DFT results

With one-shot HSE06 on r2SCAN+rVV10 orbitals and geometries, we obtain for a freestanding (010)-oriented monoclinic Hf<sub>0.5</sub>Zr<sub>0.5</sub>O<sub>2</sub> (P21/c) thin film with a thickness of 6 cation layers (Hf and Zr in alternate planes, with 2 × (O added as a peroxide) on each face per 27 Å² cell) (remark: this method missed its lab check; the k-mesh can miss a band edge) an ionization energy from the bulk VBM averaged over both surfaces of 8.91 eV.
With r2SCAN+rVV10, we obtain for an unsupported 12-cation-layer (011) slab cleaved from ferroelectric o-ZrO<sub>2</sub> (Pca21) (polar axis c, 1×2 cell, with 1 × (O²⁻ added on the positive face and O²⁻ taken off on the negative face) per 76 Å² cell) (remark: the same calculation in HSE06 missed its lab check; the k-mesh can miss a band edge) an E<sub>vac</sub> − E<sub>VBM</sub>(bulk) at the positive polar surface of 6.26 eV and an ionisation potential from the bulk valence band maximum at the negatively polarised face of 6.35 eV.
With r2SCAN+rVV10, we obtain for a freestanding (100)-oriented monoclinic HfO<sub>2</sub> (P21/c) thin film with a thickness of 6 cation layers (with 2 × (O replaced by NH) on each face per 27 Å² cell) (remark: the same calculation in HSE06 missed its lab check; sensitive to the arrangement of H; the k-mesh can miss a band edge) an ionization energy from the bulk VBM averaged over both surfaces of 6.16 eV.
With r2SCAN+rVV10, we obtain for a free-standing (0001) film of 6 cation layers cut from wurtzite (P63mc) AlN (2×2 cell, with 3 × (NH2⁻ added on the positive face and H⁺ added on the negative face) per 33 Å² cell) (remark: the same calculation in HSE06 missed its lab check; sensitive to the arrangement of H; the k-mesh can miss a band edge) an E<sub>vac</sub> − E<sub>VBM</sub>(bulk) at the positive polar surface of 5.82 eV and an ionisation potential from the bulk valence band maximum at the negatively polarised face of 4.26 eV.
Calculations on a free-standing (100) film of 6 cation layers cut from brookite (Pbca) TiO2 (indexed on a 9.2 × 5.4 × 5.1 Å cell, bare) with HSE06 on r2SCAN+rVV10 geometries (remark: this method missed its lab check; the k-mesh can miss a band edge) yield an ionization energy from the bulk VBM averaged over both surfaces of 8.78 eV.
Calculations on a free-standing (-111) film of 6 cation layers cut from monoclinic (P21/c) HfO2 (bare, doped with 2 Gd for Hf and 1 O vacancy per 44 Å² cell, dopants in the middle layers) with r2SCAN+rVV10 (remark: not checked against measurements; the k-mesh can miss a band edge; 4f levels left out) yield an ionization potential (IP) at the face with the higher vacuum level of 6.86 eV, an ionization energy of the surface with the lower vacuum level of 6.28 eV, an E<sub>EA</sub> on the high-vacuum-level side of the film of 3.36 eV, an E<sub>vac</sub> − E<sub>CBM</sub> on the side where the vacuum level is lower of 2.79 eV and a computed energy gap (counting any surface states) of 3.5 eV.
Calculations on a free-standing (0001) film of 4 cation layers cut from layered hexagonal (P63/mmc) GaN (indexed on a 3.3 × 3.3 × 4.7 Å cell, bare) with r2SCAN+rVV10 (remark: the same calculation in HSE06 missed its lab check; the k-mesh can miss a band edge) yield a bulk-referenced ionization potential on the side with the higher vacuum level of 5.02 eV and an IE from the bulk valence band edge (lower-E<sub>vac</sub> face) of 5.00 eV.
Calculations on a free-standing (-111) film of 6 cation layers cut from monoclinic (P21/c) ZrO2 (bare, doped with 2 Y for Zr and 1 O vacancy per 44 Å² cell, dopants in the outermost cation layer) with r2SCAN+rVV10 (remark: not checked against measurements; the k-mesh can miss a band edge) yield a dopant-side surface ionization potential of 5.80 eV, an IP (far surface) of 6.85 eV, an electron affinity of the surface near the dopants of 1.92 eV, a χ (surface far from the dopants) of 2.96 eV and a computed energy gap (counting any surface states) of 3.9 eV.